- orthorhombic Rh<sub>3</sub>Li<sub>2</sub>B<sub>2</sub> (Pbam, #55), after r2SCAN structural relaxation, unit cell with c < a < b: r²SCAN+SOC resistivity–mean free path product for transport along a, constant-λ approximation 24.4 ×10⁻¹⁶ Ω m², ρ₀λ product along b (constant mean free path approximation) 27.9 ×10⁻¹⁶ Ω m², (ρ₀λ)_c, constant mean free path 18.3 ×10⁻¹⁶ Ω m², ρ×λ figure of merit (constant mean free path, from the isotropic average of the conductivity tensor) 22.8 ×10⁻¹⁶ Ω m²
- hexagonal Ag<sub>5</sub>Sr (P6/mmm, #191): r²SCAN+SOC (remark: not checked against measurements) resistivity–mean free path product for transport along a, constant-λ approximation 15.4 ×10⁻¹⁶ Ω m², (ρ₀λ)_c, constant mean free path 8.30 ×10⁻¹⁶ Ω m², direction-averaged ρ₀λ product (constant mean free path approximation) 12.0 ×10⁻¹⁶ Ω m²
- C49 zirconium disilicide: RPBE (remark: not checked against measurements) resistivity–mean free path product for transport along a, constant-λ approximation 21.9 ×10⁻¹⁶ Ω m², ρ₀λ product along b (constant mean free path approximation) 41.5 ×10⁻¹⁶ Ω m², (ρ₀λ)_c, constant mean free path 18.2 ×10⁻¹⁶ Ω m², direction-averaged ρ₀λ product (constant mean free path approximation) 24.0 ×10⁻¹⁶ Ω m²
- C15 Mo<sub>2</sub>Zr (Fd-3m, #227): r²SCAN+SOC (remark: not checked against measurements) ρ₀λ product (constant mean free path approximation) 12.0 ×10⁻¹⁶ Ω m²
- orthorhombic PtNbSi (Pnma, #62), r2SCAN-relaxed structure, b < a < c: r2SCAN resistivity–mean free path product for transport along a, constant-λ approximation 25.2 ×10⁻¹⁶ Ω m², ρ₀λ product along b (constant mean free path approximation) 18.2 ×10⁻¹⁶ Ω m², (ρ₀λ)_c, constant mean free path 17.7 ×10⁻¹⁶ Ω m², ρ×λ figure of merit (constant mean free path, from the isotropic average of the conductivity tensor) 19.8 ×10⁻¹⁶ Ω m²
- orthorhombic IrYGe (Pnma, #62), r2SCAN-relaxed structure, b < a < c: r2SCAN resistivity–mean free path product for transport along a, constant-λ approximation 39.4 ×10⁻¹⁶ Ω m², ρ₀λ product along b (constant mean free path approximation) 22.9 ×10⁻¹⁶ Ω m², (ρ₀λ)_c, constant mean free path 30.6 ×10⁻¹⁶ Ω m², ρ×λ figure of merit (constant mean free path, from the isotropic average of the conductivity tensor) 29.5 ×10⁻¹⁶ Ω m²
- orthorhombic Tl<sub>3</sub>Ca<sub>7</sub>N<sub>2</sub> (Cmmm, #65), after r2SCAN structural relaxation, unit cell with c < a < b: r2SCAN resistivity–mean free path product for transport along a, constant-λ approximation 26.3 ×10⁻¹⁶ Ω m², ρ₀λ product along b (constant mean free path approximation) 52.1 ×10⁻¹⁶ Ω m², (ρ₀λ)_c, constant mean free path 13.8 ×10⁻¹⁶ Ω m², ρ×λ figure of merit (constant mean free path, from the isotropic average of the conductivity tensor) 23.1 ×10⁻¹⁶ Ω m²
- hexagonal TaInS<sub>2</sub> (P-6m2, #187), at the r2SCAN equilibrium geometry: HSE06 resistivity–mean free path product for transport along a, constant-λ approximation 17.4 ×10⁻¹⁶ Ω m², (ρ₀λ)_c, constant mean free path 38.9 ×10⁻¹⁶ Ω m², ρ×λ figure of merit (constant mean free path, from the isotropic average of the conductivity tensor) 21.3 ×10⁻¹⁶ Ω m²